Simulation summary

When wurtzite BeS (P63mc) is calculated with PBEsol on HSE06 bands + SOC, the electron mobility at 300 K (along c) is 732.3 cm²/(V s), the hole mobility at 300 K (mean over directions) is 148.1 cm²/(V s), the hole mobility at 300 K (in the basal plane) is 168.9 cm²/(V s) and the hole mobility at 300 K (along c) is 106.4 cm²/(V s).
We ran PBEsol on HSE06 bands + SOC on Sc2CS (R3m) and found that its electron mobility at 300 K (along c) is 219.7 cm²/(V s) and its electron mobility at 300 K (normal to the strained plane) is 219.7 cm²/(V s).